PbSnPBi (R3m), on the lattice of PbSnPSb; LDA; DOS within ~0.2 eV of EF 0.351 states/eV per atom; mean magnitude of the group velocity on the Fermi surface 6.705 10⁵ m/s
Y2Ga3N5 (R-3m); MACE-MPA-0 (machine-learned potential); E_form -0.60 eV atom⁻¹
LaScTa2O8 (P2); MACE-MPA-0 (machine-learned potential); mean atomic volume 13.2 Å³ per atom
HfZr3C2N2 (Cm), -4.5% biaxial strain in the (001) plane; LDA (remark: doubtful: the k-mesh, or the interpolation on it, may be too coarse); DOS within ~0.2 eV of EF 0.249 states/eV per atom
ordered Mg0.5Zn0.5O (Cm); PBE; smallest first-neighbour distance of zinc 1.994 angstrom; maximum first-shell bond length around zinc 2.022 angstrom
MgCo6Ge3Si3 (P-6m2), +1.2% biaxial strain in the (0001) plane; PBE; strain perpendicular to the (0001) plane -0.456 %
AlCu (P-6m2), +1% uniaxial strain along [1-100]; LDA (remark: doubtful); uniaxial stress σ (positive in tension) 1.278 GPa
Y2ScGaN4 (R3m), on the lattice of Y2ScInN4; PBEsol; elastic stiffness coefficient c11 158.4 GPa; elastic stiffness coefficient c12 208.8 GPa; elastic stiffness coefficient c13 53.33 GPa; elastic stiffness coefficient c33 308.4 GPa; elastic stiffness coefficient c44 -66.07 GPa
LiNbO3 (Cc), at 12 GPa; r2SCAN; calculated minimum vertical band gap 4.111 eV [experimental value: LiNbO3 (R3c) at ambient pressure: smallest direct gap 3.9 eV (single crystal, 298 K, direct transition)]
ZrWTe8 (P422); PET-MAD-S 1.6 (machine-learned potential); G_VRH 18.93 GPa; VRH Young's modulus 46.54 GPa; elastic stiffness coefficient c11 78.08 GPa; elastic stiffness coefficient c12 14.24 GPa; elastic stiffness coefficient c13 -2.25 GPa; elastic stiffness coefficient c33 82.98 GPa
ordered Zr0.5Ti0.5O2 (C2/m), -1.5% biaxial strain in the (001) plane; PBE (remark: doubtful); harmonic mean of the directional hole effective masses 2.181 m_e
ordered AlSe0.5S0.5, two-dimensional (2D) nanosheet, -2% biaxial strain in its plane; PBE; mean nearest-neighbour (NN) spacing 2.378 angstrom; height difference Δz between the highest and lowest atoms 4.895 angstrom; smallest first-neighbour distance of aluminum 2.333 angstrom; maximum first-shell bond length around aluminum 2.595 angstrom
Rb3HI2 (P4/mmm); LDA; harmonic mean of the directional hole effective masses 2.678 m_e
dhcp aluminum, +3% biaxial strain in the (0001) plane, other dimensions held; r2SCAN; DOS within ~0.2 eV of EF 0.391 states/eV per atom; mean magnitude of the group velocity on the Fermi surface 13.54 10⁵ m/s; strain energy 18.23 meV per atom; ⟨σ∥⟩ (tension positive) 5.484 GPa
NbSiC2 (P3m1); PET-OMat-S (machine-learned potential); E_form 0.03 eV atom⁻¹
GeSb2S2Te2, two-dimensional (2D) nanosheet, +1.6% biaxial strain in its plane; rVV10 (remark: without LO-TO splitting); top zone-centre optical mode 221 cm-1
cesium auride (Pm-3m), on the lattice of RbAu; PBE; mean nearest-neighbour (NN) spacing 3.632 angstrom; average distance from the Cs site to its 8 nearest neighbors 3.632 angstrom
HfWAlC (P-6m2); PBE (remark: doubtful: it includes the strain energy of another functional's geometry); E_form -0.39 eV atom⁻¹
silicon dioxide (I41/amd); BLYP+D3(BJ); E − E(P1) -22.31 meV per atom
Li2In3Sn2Pb (Pmmm), -0.75% biaxial strain in the (001) plane; PBE (remark: doubtful); strain energy 0.356 meV per atom
ordered Al0.75Ga0.25P (P-43m), +1.5% uniaxial strain along [001]; GFN1-xTB (tight binding); mean atomic volume 21.8 Å³ per atom
ordered Sn0.5Si0.5O2 (Pmn21), +1% biaxial strain in the (001) plane; HSE06@PBE; calculated Eg 3.40 eV
Ag3CuAl8 (C222), -1.6% biaxial strain in the (001) plane; PBE; ⟨σ∥⟩ (tension positive) -2.628 GPa
Ni2SbBr (P-6m2); r2SCAN (remark: doubtful: it relaxed to a cell whose proportions differ from the given one's by over 8%); mean atomic volume 18.3 Å³ per atom